Computed values

At the optB86b-vdW level, Ga3BiO6F2 (Cmmm) shows a crystal density of 6.77 g/cm³ and an energy above the lowest-energy combination of other phases of 102 meV per atom.

At the r²SCAN level, Mg2HfTiN4 (Cm) shows a net magnetization of 0.00 μ_B/atom.

At the r²SCAN level, Ti4Si3As5 (P-42m) shows an enthalpy of formation of -0.67 eV atom⁻¹.

At the r2SCAN+rVV10 level, AlTi2Se4 (Pm) shows a net magnetization of 0.19 μ_B/atom.